* L12 TiPd3 (Pm-3m): r²SCAN hyperbolic bandwidth 0.00 eV, chroma in the L*a*b* color space 10, lightness in CIE L*a*b* colour space 86, CIELAB a* -1, b* value 10, plasma energy (minimum over polarisation directions) 2.67 eV
* hexagonal LiAuSn (P63/mmc, #194): r²SCAN hyperbolic bandwidth 0.00 eV, chroma in the L*a*b* color space 0.00, lightness in CIE L*a*b* colour space 85, CIELAB a* 0.00, b* value 0.00, plasma energy (minimum over polarisation directions) 5.74 eV